DFT results

hexagonal Li8GeO6 in P63cm (600 K) was studied in r²SCAN, where its lattice thermal conductivity κL in the a direction equals 3.9 W m⁻¹ K⁻¹, its phonon thermal conductivity along b equals 3.9 W m⁻¹ K⁻¹ and its lattice thermal conductivity along the c axis equals 3.7 W m⁻¹ K⁻¹.
monoclinic Mg2BN2Br in C2/c (600 K) was studied in r²SCAN, where its lattice thermal conductivity κL in the a direction equals 2.5 W m⁻¹ K⁻¹, its phonon thermal conductivity along b equals 2.3 W m⁻¹ K⁻¹ and its lattice thermal conductivity along the c axis equals 2.1 W m⁻¹ K⁻¹.